1. conversion of adsorbed SiH₂SiH₂ to 2 SiH₂ adsorbates on the (210) surface of TiSi (Si-terminated, axis order b < c < a): harmonic transition-state theory on r2SCAN+rVV10//rev-vdW-DF2 (remark: the same calculation in rev-vdW-DF2 missed its lab check on barriers; the saddle has no imaginary mode on a rigid slab) log10 of the forward rate constant in s⁻¹ at 200 °C 3.3, log10 of the forward rate constant in s⁻¹ at 300 °C 5.0, log10 of the forward rate constant in s⁻¹ at 400 °C 6.2, log10(k_rev/s⁻¹) at 300 °C, per site at unit coverages 8.7
2. H₂SO₄-mediated Ti–O bond scission in the TiO₂ model cluster Ti(OH)₃-OTi(OH)₃ in water, 3 additional explicit water molecules, 1 M preassociated etchant, incoming ligand binds to the metal first: PBE0-D3(BJ)/SMD//B3LYP-D4 (remark: this method missed its lab check; includes the metal's uptake of water; the metal may hold too few waters; forms with a further bridge, which can be much lower, were left out) Gibbs free energy of the reactant complex relative to the separated reactants at 25 °C -20.6 kJ mol⁻¹, free energy of the Ti–O bond-forming transition state TS1 relative to the isolated reactants at 25 °C 19.7 kJ mol⁻¹, Gibbs free energy of the intermediate (bond intact, new non-water ligand on the metal) relative to the separated reactants at 25 °C -24.6 kJ mol⁻¹, free energy of the product complex with respect to the isolated reactants at 25 °C -12.0 kJ mol⁻¹
3. a-InGaZnO₄ at a low density of 4.75 g/cm³, Ga atom (bonded to 4 O at 1.81 to 1.91 Å) (the 3rd highest in coupling of 3 such), non-defective cell, melt-quench realization 6: r2SCAN with semicore states (remark: such values missed their lab check; a learned potential made the glass) C_Q(⁷¹Ga) -16.7 MHz
4. β-Si3N4 (P63/m), C on N's site next to a vacancy of N, charge +2, C1 but nearly Cs symmetry: PBEsol at r2SCAN's lattice (remark: the structure may be metastable in r2SCAN) length of the shortest C–Si bond at the defect center 1.692 angstrom